DFT results

Calculations on In2Al2N3P in Pmm2 with LDA yield a formation energy of -0.64 eV per atom.
Calculations on K2CoP2O7 in P-421m with PBE+U yield a formation energy of -2.53 eV per atom.
With SevenNet-l3i5 (machine-learned potential), we obtain for tetragonal BiInO₂Te in No. 107 a formation energy of -0.96 eV per atom.
With PBEsol, we obtain for tetragonal NbCoNiAl in No. 99 (remark: doubtful: it includes the strain energy of another functional's geometry) a formation energy of -0.39 eV per atom.
With r²SCAN, we obtain for 51R-silicon carbide (remark: doubtful: it includes the strain energy of another functional's geometry) a formation energy of -0.36 eV per atom. Experimentally, SiC (cubic, beta, F-43m) has a formation enthalpy of -65.3 kJ/mol (298.15 K).
Calculations on tetragonal Cs₂Ge₂Cl₃Br₃ in No. 99 with PBEsol yield a formation energy of -1.31 eV per atom.
With PET-OMAD-S (machine-learned potential), we obtain for monoclinic TaW₂CuAl₇ in No. 8 a formation energy of -0.16 eV per atom.
With PET-OMat-S (machine-learned potential), we obtain for GaB5N3As3 in P-6m2 (remark: doubtful: it includes the strain energy of another functional's geometry) a formation energy of 0.58 eV per atom.
Calculations on LaAu3SiAl in P2/m with PBE yield a formation energy of -0.55 eV per atom.
With PBEsol, we obtain for monoclinic Zr₆SiGeO₁₆ in No. 5 (remark: doubtful: it includes the strain energy of another functional's geometry) a formation energy of -3.28 eV per atom.
Calculations on monoclinic GeBi₂S₂Te₂ in No. 8 with PBEsol yield a formation energy of -0.14 eV per atom.
With MACE-MPA-0 (machine-learned potential), we obtain for hexagonal NiSi (nickel monosilicide) in No. 194 (started as NiAs type) a formation energy of -0.40 eV per atom. In the lab, NiSi (Pnma) shows a formation enthalpy of -0.444 eV/atom (298 K, listed as formation energy).